First-principles data

Crystal; Space group; Case; Theory; Remark; Result
Mo3Si; Pm-3n, no. 223; substitutional Ag on the Mo site, rich limits set by the pure elements or spontaneous vacancies, ignoring other compounds; RPBE on r2SCAN geometries; not checked against measurements; "Ag impurity formation energy in the Mo-rich limit, referenced to bulk Ag 3.01 eV; Ag impurity formation energy in the Si-rich limit, referenced to bulk Ag 2.60 eV"
amorphous phase of Ta3N5; -; one Ar atom, at one cell's lowest site, centred 2.82 Å from the nearest atom of the undisturbed glass, closest contact Ar to N 2.90 Å; r2SCAN+rVV10; "not checked against measurements; a learned potential made the glass"; "incorporation energy relative to the isolated gas species (negative if bound) 0.08 eV; zero-point correction to the dissolution energy 0.02 eV"
Cu; Fm-3m, no. 225; substitutional Ca; PBEsol on r2SCAN geometries; not checked against measurements; solution energy of Ca relative to bulk Ca 1.33 eV
extra Sn atom in amorphous SiO2 with one OH group per six Si; -; charge 0, mean over cells' lowest sites; PBEsol on r2SCAN geometries; "not checked against measurements; the glass is a bond-switching model"; "E_sol (ref. bulk Sn) 1.29 eV; solution energy relative to a free Sn atom -2.27 eV"
IrSi; Pnma; Mg on Si's site, rich limits set by the pure elements or spontaneous vacancies, ignoring other compounds; r2SCAN; not checked against measurements; "Mg impurity formation energy in the Ir-rich limit, referenced to bulk Mg 0.07 eV; Mg impurity formation energy in the Si-rich limit, referenced to bulk Mg 1.53 eV"
single interstitial Ni atom in a-ZnSnO3; -; charge +2, Fermi level at mid-gap, mean over cells' lowest sites; PBEsol on r2SCAN geometries; "not checked against measurements; a learned potential made the glass"; "E_sol (ref. bulk Ni) -0.65 eV; solution energy relative to a free Ni atom -6.11 eV"
TaN; P-6m2, no. 187; Cl bound to the N vacancy, Cl next to 6 Ta and 8 N, including the vacancy's formation, Cl taken from HCl with release of H2, removed N referred to the pure element; r2SCAN; not checked against measurements; "E_sol (no ZPE) 6.68 eV; ZPE-corrected solution energy 6.71 eV"
TiC; Fm-3m, no. 225; substitutional Cd on the Ti site; PBEsol on r2SCAN geometries; not checked against measurements; Cd impurity formation energy, referenced to bulk Cd and bulk Ti 7.91 eV
W2C; P-31m; Au on C's site, the lowest of the inequivalent sites, rich limits set by the pure elements or spontaneous vacancies, ignoring other compounds; PBEsol on r2SCAN geometries; not checked against measurements; "Au impurity formation energy in the W-rich limit, referenced to bulk Au 5.91 eV; Au impurity formation energy in the C-rich limit, referenced to bulk Au 6.12 eV"
ZrB2; P6/mmm, no. 191; substitutional Pt on the B site, rich limits set by the pure elements or spontaneous vacancies, ignoring other compounds; r2SCAN; "not checked against measurements; may not be converged with the cell's size"; "Pt impurity formation energy in the Zr-rich limit, referenced to bulk Pt 1.89 eV; Pt impurity formation energy in the B-rich limit, referenced to bulk Pt 3.49 eV"
Nb4N3; I4/mmm, no. 139; substitutional Sn on the N site, the lowest of the inequivalent sites, rich limits set by the pure elements or spontaneous vacancies, ignoring other compounds; optB86b-vdW on r2SCAN geometries; not checked against measurements; "Sn impurity formation energy in the Nb-rich limit, referenced to bulk Sn 7.06 eV; Sn impurity formation energy in the N-rich limit, referenced to bulk Sn 9.74 eV"
an extra Ag atom in amorphous HfO2; -; charge -1, Fermi level at mid-gap, mean over cells' lowest sites; r2SCAN+rVV10 on r2SCAN geometries; "not checked against measurements; a learned potential made the glass; an electronic state is unsure; the glass settled further in some cells"; "E_sol (ref. bulk Ag) 3.00 eV; solution energy relative to a free Ag atom -0.17 eV"
ZrN; Fm-3m; interstitial O, most stable site, O next to 4 Zr and 4 N, O taken from O2 gas; PBEsol on rescaled r2SCAN geometries; not checked against measurements; "E_sol (no ZPE) -0.37 eV; solution energy including r2SCAN zero-point energy -0.30 eV"
MoSi2; I4/mmm; K on Si's site, rich limits set by the pure elements or spontaneous vacancies, ignoring other compounds; r2SCAN; "not checked against measurements; may not be converged with the cell's size"; "K impurity formation energy in the Mo-rich limit, referenced to bulk K 5.87 eV; K impurity formation energy in the Si-rich limit, referenced to bulk K 6.57 eV"
Ti5Si3; P63/mcm; Ca on Ti's site, the lowest of the inequivalent sites; optB86b-vdW on r2SCAN geometries; not checked against measurements; Ca impurity formation energy, referenced to bulk Ca and bulk Ti 1.81 eV
MoP; P-6m2; Ir on P's site; PBEsol on r2SCAN geometries; not checked against measurements; Ir impurity formation energy, referenced to bulk Ir and bulk P 4.16 eV
Ni2Si; Pnma, no. 62; substitutional Pt on the Ni site, the lowest of the inequivalent sites, rich limits set by the pure elements or spontaneous vacancies, ignoring other compounds; PBEsol on r2SCAN geometries; not checked against measurements; "Pt impurity formation energy in the Ni-rich limit, referenced to bulk Pt 0.18 eV; Pt impurity formation energy in the Si-rich limit, referenced to bulk Pt -0.75 eV"
Ti2CN; I4_1/amd, no. 141; F bound to the C vacancy, F next to 6 Ti, one N atom moved from its own site to a site of C, including the vacancy's formation, F taken from F2 gas, removed C referred to the pure element; PBEsol on rescaled r2SCAN geometries; not checked against measurements; "E_sol (no ZPE) -2.70 eV; solution energy including r2SCAN zero-point energy -2.68 eV"
WC; P-6m2, no. 187; substitutional Fe on the W site; optB86b-vdW on r2SCAN geometries; not checked against measurements; Fe impurity formation energy, referenced to bulk Fe and bulk W 1.95 eV
single interstitial Ni atom in a-Zn2SiO4; -; charge 0, mean over cells' lowest sites; HSE06 on r2SCAN geometries; "not checked against measurements; a learned potential made the glass; charge or spin leaves the guest in some cells; an electronic state is unsure"; solution energy relative to a free Ni atom -2.09 eV
low-density amorphous SiO2 with a single Rh interstitial; -; charge -1, Fermi level at mid-gap, mean over cells' lowest sites; PBEsol on r2SCAN geometries; "not checked against measurements; the glass is a bond-switching model"; "E_sol (ref. bulk Rh) 5.34 eV; solution energy relative to a free Rh atom -1.33 eV"
Pd2Si; P-62m, no. 189; substitutional Sb on the Pd site, the lowest of the inequivalent sites; PBEsol on r2SCAN geometries; not checked against measurements; Sb impurity formation energy, referenced to bulk Sb and bulk Pd 2.02 eV
single interstitial Au atom in a-Ru80P20; -; relaxed from the largest voids, mean over sites; r2SCAN; "not checked against measurements; a learned potential made the glass"; E_sol (ref. bulk Au) 1.83 eV
interstitial Y atom in a-SiOₓ (x = 1.5); -; charge 0, mean over cells' lowest sites; PBEsol on r2SCAN geometries; "not checked against measurements; the glass is a bond-switching model"; "E_sol (ref. bulk Y) 0.32 eV; solution energy relative to a free Y atom -4.29 eV"